First-principles data

PBEsol on HSE06 geometries predicts that interstitial Fe in Si (silicon) (charge +1, spin 3/2, about C3v symmetry, nucleus: Si with 4 Si at 2.35 to 2.39 Å and 1 Fe at 2.78 Å, 2.78 Å from the atom with the most spin, mean of 3 alike) (remark: the isotropic part lacks core polarization) has a ²⁹Si Fermi contact term of -4.67 MHz and an A_dip(²⁹Si) (A∥ = A_iso + 2A_dip) of 0.75 MHz.

r²SCAN on HSE06 geometries gives the N–O complex (N_{i}–O_{i}) in 4H-silicon carbide (4H polytype, charge +2, spin 1/2, about Cs symmetry, nucleus: Si with 4 C at 1.85 to 1.90 Å, 2.77 Å from the atom with the most spin, mean of 2 alike) (remark: the isotropic part lacks core polarization) a ²⁹Si Fermi contact term of -57.3 MHz and an A_dip(²⁹Si) (A∥ = A_iso + 2A_dip) of -7.78 MHz.